DFT results

| compound | system | method | remark | result |
|---|---|---|---|---|
| amorphous form of Ga₂O₃ | Ga atom (neighbours O at 1.82, 1.90, 1.92 and 1.96 Å; H at 1.75 Å; nearest metal Ga at 2.86 Å; 1.75 Å from the defect) at interstitial H (charge 0; as H on metal; nearest metals Ga at 1.8 Å, Ga at 2.2 Å, Ga at 2.6 Å, Ga at 2.8 Å and Ga at 3.4 Å) | r2SCAN meta-GGA | a learned potential made the glass; this form is never the stable one in HSE06 | integrated s spin density within the atom's PAW sphere -0.010 electrons; p component of the local spin magnetization in the PAW sphere 0.008 electrons; spin-up minus spin-down d occupation in the atom's PAW sphere 0.026 electrons |
| amorphous Ga-Zn oxide (Ga:Zn = 1:1) | Ga atom (neighbours O at 1.81, 1.87 and 1.92 Å; nearest metal Zn at 2.79 Å; 2.84 Å from the defect) with the most spin in its sphere at an O vacancy holding one H (charge 0; as H on metal; the missing O was bonded to 2 Ga and 1 Zn; nearest metals Zn at 1.8 Å, Ga at 1.9 Å, Zn at 2.5 Å, Ga at 2.8 Å and Ga at 3.3 Å) | HSE06 on r²SCAN geometries | a learned potential made the glass; this form is never the stable one in HSE06 | integrated s spin density within the atom's PAW sphere 0.144 electrons; p component of the local spin magnetization in the PAW sphere 0.125 electrons; spin-up minus spin-down d occupation in the atom's PAW sphere 0.006 electrons |
| amorphous indium gallium zinc oxide with an atomic ratio of In:Ga:Zn = 5:1:3 | In atom (neighbours O at 2.05, 2.06, 2.18, 2.18 and 2.21 Å; nearest metal In at 2.98 Å; 5.21 Å from the defect) at an O vacancy (charge +1; the missing O was bonded to 2 In and 2 Zn; nearest metals Zn at 1.7 Å, In at 2.1 Å, In at 2.2 Å, Zn at 2.9 Å and Zn at 3.4 Å) | HSE06 on r²SCAN geometries | a learned potential made the glass; the structure isn't a minimum in HSE06; it may ionize in a larger cell; this form is never the stable one in HSE06 | integrated s spin density within the atom's PAW sphere 0.004 electrons; p component of the local spin magnetization in the PAW sphere 0.003 electrons; spin-up minus spin-down d occupation in the atom's PAW sphere 0.001 electrons |
| amorphous indium gallium zinc oxide with an atomic ratio of In:Ga:Zn = 2:1:2 | Zn atom (neighbours O at 1.93, 1.94 and 2.11 Å; nearest metal In at 3.00 Å; 1.89 Å from the defect) at an O vacancy (charge +1; the missing O was bonded to 2 In, 1 Ga and 1 Zn; nearest metals Ga at 1.8 Å, Zn at 1.9 Å, In at 2.7 Å, In at 2.7 Å and Zn at 3.3 Å) | r2SCAN meta-GGA | a learned potential made the glass; this form is never the stable one in HSE06 | integrated s spin density within the atom's PAW sphere 0.048 electrons; p component of the local spin magnetization in the PAW sphere 0.045 electrons; spin-up minus spin-down d occupation in the atom's PAW sphere 0.003 electrons |
| low-density amorphous InGaZnO₄ (4.75 g/cm³) | O atom (neighbours Ga at 1.87 Å (which has 4 O), In at 2.13 Å (4 O), In at 2.15 Å (4 O); 3.08 Å from the defect) at an O vacancy (charge +1; the missing O was bonded to 1 In, 1 Ga and 1 Zn; nearest metals Zn at 1.9 Å, In at 2.1 Å, Ga at 2.1 Å, Ga at 3.1 Å and Zn at 3.7 Å) | LAK on r²SCAN geometries | a learned potential made the glass; this form is never the stable one in HSE06 | integrated s spin density within the atom's PAW sphere 0.012 electrons; p component of the local spin magnetization in the PAW sphere 0.071 electrons |
| amorphous Ga-Zn oxide (Ga:Zn = 2:1) | H atom (neighbours Ga at 1.54 Å (which has 3 O); nearest O at 2.74 and 2.80 Å) at an O vacancy holding one H (charge 0; as H on metal; the missing O was bonded to 2 Ga and 1 Zn; nearest metals Ga at 1.8 Å, Ga at 2.1 Å, Zn at 2.4 Å, Ga at 3.6 Å and Ga at 3.6 Å) | HSE06 on r²SCAN geometries | a learned potential made the glass; it may ionize in a larger cell; this form is never the stable one in HSE06 | integrated s spin density within the atom's PAW sphere 0.010 electrons |
| a-Ga-Zn-O (cation ratio Ga:Zn = 1:2) | Zn atom (neighbours O at 1.90, 1.90, 1.98 and 2.22 Å; nearest metal Ga at 2.84 Å; 4.76 Å from the defect) at an O vacancy (charge +1; the missing O was bonded to 1 Ga and 2 Zn; nearest metals Ga at 1.7 Å, Zn at 2.0 Å, Zn at 2.3 Å, Ga at 3.2 Å and Ga at 3.5 Å) | LAK on r²SCAN geometries | a learned potential made the glass; this form is never the stable one in HSE06 | integrated s spin density within the atom's PAW sphere 0.004 electrons; p component of the local spin magnetization in the PAW sphere 0.004 electrons; spin-up minus spin-down d occupation in the atom's PAW sphere 0.004 electrons |
| amorphous Ga-Zn oxide (Ga:Zn = 5:1) | Ga atom (neighbours O at 1.90, 1.92, 1.95, 1.96 and 2.09 Å; nearest metal Ga at 2.80 Å; 2.12 Å from the defect) at an O vacancy (charge +1; the missing O was bonded to 3 Ga and 1 Zn; nearest metals Ga at 1.7 Å, Ga at 2.1 Å, Ga at 2.1 Å, Zn at 2.7 Å and Ga at 3.5 Å) | HSE06 on r²SCAN geometries | a learned potential made the glass; this form is never the stable one in HSE06 | integrated s spin density within the atom's PAW sphere 0.002 electrons; p component of the local spin magnetization in the PAW sphere 0.006 electrons; spin-up minus spin-down d occupation in the atom's PAW sphere 0.005 electrons |
| amorphous In-Ga-Zn oxide (In:Ga:Zn = 1:4:1) | Ga atom (neighbours O at 1.85, 1.91, 1.92 and 2.03 Å; H at 1.87 Å; nearest metal Ga at 2.86 Å; 1.87 Å from the defect) at an O vacancy holding two H (charge +1; as H2; the missing O was bonded to 1 In and 2 Ga; nearest metals Ga at 2.1 Å, In at 2.5 Å, Ga at 2.6 Å, Ga at 2.9 Å and Ga at 3.4 Å) | r2SCAN meta-GGA | a learned potential made the glass; this form is never the stable one in HSE06 | integrated s spin density within the atom's PAW sphere 0.032 electrons; p component of the local spin magnetization in the PAW sphere 0.055 electrons; spin-up minus spin-down d occupation in the atom's PAW sphere 0.017 electrons |
| amorphous In-Ga-Zn oxide (In:Ga:Zn = 2:1:1) | In atom (neighbours O at 2.13, 2.16, 2.22, 2.24, 2.25, 2.28 and 2.45 Å; nearest metal Ga at 3.00 Å; 3.58 Å from the defect) at an O vacancy holding one H (charge 0; as H on metal; the missing O was bonded to 3 In and 1 Ga; nearest metals In at 1.8 Å, In at 2.4 Å, Ga at 2.5 Å, In at 3.5 Å and In at 3.6 Å) | LAK on r²SCAN geometries | a learned potential made the glass; this form is never the stable one in HSE06 | integrated s spin density within the atom's PAW sphere 0.002 electrons; p component of the local spin magnetization in the PAW sphere 0.002 electrons; spin-up minus spin-down d occupation in the atom's PAW sphere 0.001 electrons |
| amorphous In-Ga-Zn oxide (In:Ga:Zn = 1:3:6) | O atom (neighbours Zn at 1.94 Å (which has 4 O), Zn at 2.00 Å (4 O), Zn at 2.02 Å (4 O), Zn at 2.15 Å (5 O); 2.38 Å from the defect) with the most spin in its sphere at interstitial H (charge 0; as H on metal; nearest metals Zn at 1.7 Å, Zn at 1.7 Å, Zn at 2.6 Å, Zn at 3.3 Å and Ga at 3.4 Å) | r2SCAN meta-GGA | a learned potential made the glass; the structure isn't a minimum in HSE06; this form is never the stable one in HSE06 | integrated s spin density within the atom's PAW sphere 0.006 electrons; p component of the local spin magnetization in the PAW sphere 0.252 electrons |
| amorphous In-Zn oxide (In:Zn = 1:1) | H atom (neighbours Zn at 1.63 Å (which has 3 O), Zn at 1.87 Å (4 O), In at 2.42 Å (5 O); nearest O at 2.20 and 2.65 Å) at interstitial H (charge 0; as H on metal; nearest metals Zn at 1.6 Å, Zn at 1.9 Å, In at 2.4 Å, Zn at 3.1 Å and Zn at 3.2 Å) | r2SCAN meta-GGA | a learned potential made the glass; the structure isn't a minimum in HSE06; this form is never the stable one in HSE06 | integrated s spin density within the atom's PAW sphere 0.117 electrons |
| a-In-Ga-O (cation ratio In:Ga = 1:1) | O atom (neighbours In at 2.09 Å (which has 5 O), In at 2.12 Å (5 O), In at 2.14 Å (6 O); 2.78 Å from the defect) at an O vacancy holding two H (charge +1; as H2; the missing O was bonded to 3 Ga; nearest metals Ga at 1.8 Å, Ga at 2.2 Å, Ga at 2.3 Å, Ga at 3.3 Å and In at 3.4 Å) | HSE06 on r²SCAN geometries | a learned potential made the glass; it may ionize in a larger cell; this form is never the stable one in HSE06 | integrated s spin density within the atom's PAW sphere 0.007 electrons; p component of the local spin magnetization in the PAW sphere 0.028 electrons |
| a-In-Ga-O (cation ratio In:Ga = 1:5) | Ga atom (neighbours O at 1.90, 1.91, 1.99, 2.00 and 2.07 Å; nearest metal Ga at 3.05 Å; 4.89 Å from the defect) at an O vacancy (charge +1; the missing O was bonded to 3 Ga; nearest metals Ga at 1.2 Å, Ga at 1.8 Å, Ga at 3.3 Å, Ga at 3.6 Å and Ga at 3.6 Å) | HSE06 on r²SCAN geometries | a learned potential made the glass; this form is never the stable one in HSE06 | integrated s spin density within the atom's PAW sphere 0.004 electrons; p component of the local spin magnetization in the PAW sphere 0.003 electrons; spin-up minus spin-down d occupation in the atom's PAW sphere 0.001 electrons |
| a-In-Ga-O (cation ratio In:Ga = 1:2) | In atom (neighbours O at 2.08, 2.09, 2.13, 2.20, 2.25 and 2.55 Å; nearest metal Ga at 2.98 Å; 4.0 Å from the defect) at an O vacancy (charge +1; the missing O was bonded to 1 In and 3 Ga; nearest metals Ga at 2.1 Å, In at 2.1 Å, Ga at 2.2 Å, Ga at 2.4 Å and Ga at 3.2 Å) | LAK on r²SCAN geometries | a learned potential made the glass; it may ionize in a larger cell; this form is never the stable one in HSE06 | integrated s spin density within the atom's PAW sphere 0.002 electrons; p component of the local spin magnetization in the PAW sphere 0.000 electrons; spin-up minus spin-down d occupation in the atom's PAW sphere 0.000 electrons |
| amorphous In-Ga-Zn oxide (In:Ga:Zn = 1:1:2) | In atom (neighbours O at 2.11, 2.14, 2.16, 2.21, 2.27 and 2.29 Å; nearest metal Zn at 2.85 Å; 3.87 Å from the defect) at interstitial H (charge 0; as H on metal; nearest metals Zn at 1.7 Å, Zn at 2.3 Å, In at 2.7 Å, Ga at 2.7 Å and Zn at 3.0 Å) | HSE06 on r²SCAN geometries | a learned potential made the glass; this form is never the stable one in HSE06 | integrated s spin density within the atom's PAW sphere -0.001 electrons; p component of the local spin magnetization in the PAW sphere -0.001 electrons; spin-up minus spin-down d occupation in the atom's PAW sphere 0.001 electrons |
| amorphous In-Ga-Zn oxide (In:Ga:Zn = 3:1:2) | Ga atom (neighbours O at 1.81, 1.83, 1.86 and 1.94 Å; nearest metal In at 2.98 Å; 5.4 Å from the defect) at an O vacancy holding one H (charge 0; as H on metal; the missing O was bonded to 3 In; nearest metals In at 2.0 Å, In at 2.2 Å, In at 2.4 Å, Zn at 3.4 Å and Zn at 3.5 Å) | r2SCAN meta-GGA | a learned potential made the glass; it may ionize in a larger cell; this form is never the stable one in HSE06 | integrated s spin density within the atom's PAW sphere 0.007 electrons; p component of the local spin magnetization in the PAW sphere 0.004 electrons; spin-up minus spin-down d occupation in the atom's PAW sphere 0.001 electrons |
| amorphous indium gallium zinc oxide with an atomic ratio of In:Ga:Zn = 2:3:1 | O atom (neighbours Ga at 1.84 Å (which has 4 O), In at 2.12 Å (4 O), In at 2.24 Å (6 O); 3.26 Å from the defect) at an O vacancy (charge +1; the missing O was bonded to 2 In and 1 Ga; nearest metals In at 1.7 Å, Ga at 1.8 Å, In at 2.5 Å, Ga at 2.9 Å and Zn at 3.0 Å) | LAK on r²SCAN geometries | a learned potential made the glass; this form is never the stable one in HSE06 | integrated s spin density within the atom's PAW sphere 0.006 electrons; p component of the local spin magnetization in the PAW sphere 0.078 electrons |
| amorphous indium gallium zinc oxide with an atomic ratio of In:Ga:Zn = 5:1:6 | Zn atom (neighbours O at 1.91, 1.94, 1.96 and 2.37 Å; nearest metal Zn at 2.72 Å; 3.84 Å from the defect) at an O vacancy holding one H (charge 0; as H on metal; the missing O was bonded to 3 In and 1 Zn; nearest metals Zn at 1.9 Å, In at 2.5 Å, Zn at 2.6 Å, In at 2.6 Å and In at 2.8 Å) | HSE06 on r²SCAN geometries | a learned potential made the glass; the structure isn't a minimum in HSE06; it may ionize in a larger cell; this form is never the stable one in HSE06 | integrated s spin density within the atom's PAW sphere 0.027 electrons; p component of the local spin magnetization in the PAW sphere 0.023 electrons; spin-up minus spin-down d occupation in the atom's PAW sphere 0.008 electrons |
| amorphous indium gallium zinc oxide with an atomic ratio of In:Ga:Zn = 1:3:2 | In atom (neighbours O at 2.05, 2.19, 2.20, 2.20, 2.29 and 2.31 Å; nearest metal Zn at 2.96 Å; 3.79 Å from the defect) at an O vacancy (charge +1; the missing O was bonded to 2 Ga and 2 Zn; nearest metals Zn at 1.6 Å, Ga at 1.8 Å, Ga at 2.3 Å, Zn at 2.4 Å and Ga at 3.4 Å) | HSE06 on r²SCAN geometries | a learned potential made the glass; this form is never the stable one in HSE06 | integrated s spin density within the atom's PAW sphere 0.002 electrons; p component of the local spin magnetization in the PAW sphere 0.000 electrons; spin-up minus spin-down d occupation in the atom's PAW sphere 0.001 electrons |
| a-In-Zn-O (cation ratio In:Zn = 1:3) | In atom (neighbours O at 2.05, 2.06 and 2.11 Å; nearest metal Zn at 3.16 Å; 1.77 Å from the defect) with the most spin in its sphere at an O vacancy (charge +1; the missing O was bonded to 2 In and 2 Zn; nearest metals In at 1.8 Å, In at 2.3 Å, Zn at 2.5 Å, Zn at 2.9 Å and Zn at 2.9 Å) | r2SCAN meta-GGA | a learned potential made the glass; it may ionize in a larger cell; this form is never the stable one in HSE06 | integrated s spin density within the atom's PAW sphere 0.081 electrons; p component of the local spin magnetization in the PAW sphere 0.062 electrons; spin-up minus spin-down d occupation in the atom's PAW sphere 0.012 electrons |
| a-In-Zn-O (cation ratio In:Zn = 1:5) | Zn atom (neighbours O at 1.96, 1.97, 2.06 and 2.31 Å; H at 1.73 Å; nearest metal Zn at 2.67 Å; 1.73 Å from the defect) at interstitial H (charge 0; as H on metal; nearest metals Zn at 1.7 Å, Zn at 1.7 Å, Zn at 2.6 Å, Zn at 2.8 Å and Zn at 2.9 Å) | LAK on r²SCAN geometries | a learned potential made the glass; this form is never the stable one in HSE06 | integrated s spin density within the atom's PAW sphere -0.006 electrons; p component of the local spin magnetization in the PAW sphere 0.009 electrons; spin-up minus spin-down d occupation in the atom's PAW sphere 0.049 electrons |
| amorphous In-Ga-Zn oxide (In:Ga:Zn = 4:1:1) | In atom (neighbours O at 2.04, 2.07, 2.13 and 2.15 Å; nearest metal Zn at 3.14 Å; 2.51 Å from the defect) at an O vacancy holding one H (charge 0; as H on metal; the missing O was bonded to 1 In and 2 Ga; nearest metals In at 1.9 Å, Zn at 2.0 Å, In at 2.4 Å, In at 2.5 Å and Ga at 3.4 Å) | HSE06 on r²SCAN geometries | a learned potential made the glass; the structure isn't a minimum in HSE06; this form is never the stable one in HSE06 | integrated s spin density within the atom's PAW sphere -0.001 electrons; p component of the local spin magnetization in the PAW sphere 0.000 electrons; spin-up minus spin-down d occupation in the atom's PAW sphere 0.004 electrons |
| a-In-Zn-O (cation ratio In:Zn = 2:1) | H atom (neighbours In at 1.87 Å (which has 5 O), In at 2.11 Å (5 O); nearest O at 2.40 and 2.50 Å) at an O vacancy holding one H (charge 0; as H on metal; the missing O was bonded to 4 In; nearest metals In at 2.0 Å, In at 2.2 Å, In at 2.2 Å, In at 2.7 Å and Zn at 3.6 Å) | HSE06 on r²SCAN geometries | a learned potential made the glass; it may ionize in a larger cell; this form is never the stable one in HSE06 | integrated s spin density within the atom's PAW sphere 0.006 electrons |